When the gas-phase dissociative ionization e⁻ + BMeF → BF + CH3⁺ + 2 e⁻ is calculated with r2SCAN-D4//ωB97X-D3(BJ) (remark: not checked against measurements), the thermochemical onset at 0 K is 12.51 eV.